Calculations on MgCu4Zn3 (P4/mmm) with r²SCAN yield a plasma frequency of 8.79 eV, a square root of the mean-square Fermi velocity of 12.5 ×10⁵ m/s, a ρλ of 8.14 ×10⁻¹⁶ Ω m², a smallest principal plasma frequency of 8.56 eV, a Drude plasma energy (maximum over directions) of 8.90 eV and a ρλ product along the best axis of 7.93 ×10⁻¹⁶ Ω m². With r²SCAN, we obtain for BaNi$_{3}$ (#194) a reflectivity for light of wavelength 450 nm of 49 %, a reflectivity for light of wavelength 550 nm of 54 %, a reflectivity for light of wavelength 633 nm of 56 % and a reflectivity for light of wavelength 650 nm of 56 %. Calculations on AgNiCl$_{2}$F$_{3}$ (#15) with r2SCAN+U yield a net spin moment of 0.0 μB per atom. With r2SCAN+rVV10, we obtain for Cs$_{2}$Cu$_{2}$PdBr$_{6}$ (#12) a formation energy per atom of -1.0 eV/atom. Calculations on Cs2GaNpBr6 (C2/m) with r2SCAN+U yield a closest Np–Br contact distance of 2.90 Å, a closest Ga–Br contact distance of 3.06 Å and a closest Cs–Br contact distance of 3.66 Å. With r²SCAN, we obtain for ZrVGe (#139) a closest V–Ge contact distance of 2.64 Å and a closest Zr–Ge contact distance of 2.75 Å. Calculations on Hf2Sn (Cmmm) with r²SCAN yield a formation energy per atom of -0.3 eV/atom. With r²SCAN, we obtain for ZrV$_{6}$Sn$_{4}$ (#166) a spontaneous magnetization of 0.021 T and a degree of spin polarisation at the Fermi energy of 17 %.